Within WC, Al2 Fe1 La3 O9 (P4/mmm) ((001) biaxial strain, ε = +2.4%) is found to have a magnetic moment per atom of 0.21 μB/atom. FeMnPtNi (Pmmm) (+2% biaxial strain in the (001) plane) was studied in DFT (PBEsol), where its magnetic moment per atom equals 0.00 μB/atom. Co5Pd3 (C2/m) (-4.5% uniaxial strain along [010]) was studied in DFT (PBEsol), where its magnetic moment per atom equals 1.22 μB/atom. Fe4CoPt2Ni (Cm) was studied in optB88-vdW, where its magnetic moment per atom equals 1.67 μB/atom. Within PBE+U, Y2FeCoO6 (P21/c) is found to have a magnetic moment per atom of 0.50 μB/atom. Br1 Fe2 P1 (R$\bar{3}$m) was studied in DFT (PBE), where its magnetic moment per atom equals 0.54 μB/atom. Within DFT (r2SCAN), Co2 Fe5 Pd1 Pt2 (P4/mmm) is found to have a magnetic moment per atom of 1.97 μB/atom. Within rev-vdW-DF2, Mo1 Re1 S4 (P$\bar{6}$m2) is found to have a magnetic moment per atom of 0.06 μB/atom. Within DFT (PBEsol), Co1 Fe1 Pt6 (I4/mmm) is found to have a magnetic moment per atom of 0.00 μB/atom. Co2Si (Pnma) (spins ferromagnetic) was studied in DFT (LDA), where its magnetic moment per atom equals 0.23 μB/atom. Co3 Pt1 S2 Si1 (R$\bar{3}$m) was studied in DFT (PBE), where its magnetic moment per atom equals 0.36 μB/atom. alpha-MnTe (P63/mmc) (-3% biaxial strain in the (0001) plane) was studied in hybrid DFT (HSE06), where its magnetic moment per atom equals 0.00 μB/atom. Within DFT (PBE), Ge1 Sc2 Si1 V2 (P4mm) is found to have a magnetic moment per atom of 0.15 μB/atom. Ge1 Ni4 O8 Si1 (F$\bar{4}$3m) was studied in DFT (LDA), where its magnetic moment per atom equals 0.57 μB/atom. CoZrO3 (R3c) (on the lattice of MnZrO3) was studied in DFT (PBE), where its magnetic moment per atom equals 0.00 μB/atom. Fe3PdN (Pm-3m) was studied in revTPSS, where its magnetic moment per atom equals 1.66 μB/atom.